Crystal	Symmetry	Functional	Result
trigonal Cd5S4Te	P3m1	r2SCAN+rVV10	electron eff. mass (ab plane) 0.15 m_0; effective electron mass in the c direction 0.18 m_0
Yb2(SeO4)3	P21/c	DFT (r2SCAN)	energy separation between the spin-up and spin-down valence band maxima 0.37 eV; energy of the other spin channel's band edge above the conduction band minimum 3.48 eV
triclinic Mo2W	P-1	DFT (r2SCAN)	modulus of rigidity (G) 138 GPa; Young's modulus E 357 GPa; Poisson's ratio σ 0.29; density 13.2 g/cm³; B 288 GPa; universal anisotropy factor A_U 0.15
monoclinic Ca2Ga3Sr2	C2/m	DFT (r2SCAN)	formation energy from the elements -0.4 eV per atom
monoclinic Ag3In2Sn2	C2/m	DFT (r2SCAN)	formation energy from the elements 0.1 eV per atom
Cs2Cu3SnF12	P21/c	r2SCAN+U	theoretical smallest valence-to-conduction band separation at the same k-point 3.16 eV; theoretical E_gap with SO coupling 3.13 eV
tetragonal Hf6RuZn	I4/mmm	DFT (r2SCAN)	electron occupation of the 5d subshell per hafnium atom 3.1; centroid of the occupied Hf 5d PDOS (E_F = 0) -1.82 eV; electron occupation of the 4d subshell per ruthenium atom 7.4; centroid of the occupied Ru 4d PDOS (E_F = 0) -2.71 eV; electron occupation of the 3d subshell per zinc atom 9.9; centroid of the occupied Zn 3d PDOS (E_F = 0) -7.73 eV
Ta6VAl	Pm-3	DFT (r2SCAN)	magnetization 0.11 T; spin polarization P at the Fermi energy -17 %
monoclinic C14H14BrNO5	P21	r2SCAN + SOC	spin splitting of the valence band 0.00 meV; spin splitting of the conduction band 0.00 meV
Rh2SnAs	Pmn21	DFT (r2SCAN)	interband part of Im ε(ω) at a photon energy of 0.5 eV 8.4; interband part of Im ε(ω) at a photon energy of 0.75 eV 15; interband part of Im ε(ω) at a photon energy of 1 eV 22; interband part of Im ε(ω) at a photon energy of 1.25 eV 22; interband part of Im ε(ω) at a photon energy of 1.5 eV 21; interband part of Im ε(ω) at a photon energy of 2 eV 20
orthorhombic Cs2Te3Ti	Cmcm	r2SCAN+rVV10	electron occupation of the 5p subshell per cesium atom 6.0; cesium 5p band centre (filled states only, valence band top at zero) -8.86 eV; electron occupation of the 3d subshell per titanium atom 2.7; titanium 3d band centre (filled states only, valence band top at zero) -1.94 eV; electron occupation of the 5s subshell per tellurium atom 1.8; tellurium 5s band centre (filled states only, valence band top at zero) -10.47 eV
monoclinic Ba5P2	C2/c	r2SCAN+rVV10	electron count per formula unit in the interstitial region 0.07
monoclinic Cl6Cs2TlY	P21/c	r2SCAN+rVV10	avg. Bader charge (Cs) 0.88 e; avg. Bader charge (Tl) 0.75 e; avg. Bader charge (Y) 2.17 e; avg. Bader charge (Cl) -0.78 e
orthorhombic Fe4LaSi	Cmmm	DFT (r2SCAN)	electronic DOS at the Fermi energy 0.57 per eV per atom
orthorhombic Al4HfNi2Y	Amm2	DFT (r2SCAN)	average Bader volume of Y 14.8 Å3; average Bader volume of Hf 16.4 Å3; average Bader volume of Ni 25.3 Å3; average Bader volume of Al 12.2 Å3
monoclinic LaO6RuSr2	P21/c	r2SCAN shifted to the HSE06 gap	refractive index at 589 nm in a direction 18° from the a axis 2.29; refractive index along the b axis at 589 nm 2.31; 589 nm refractive index for polarization 17° off the c-axis 2.33